First-principles data

We ran r2SCAN on monoclinic Y2V2CSi2 (C2/m, No. 12) and found that its mean distance from the V site to its first shell of neighbours is 1.959 Å. We ran r2SCAN on monoclinic PtPdV6Si4 (Pm, No. 6) and found that its mean distance from the V site to its first shell of neighbours is 2.712 Å.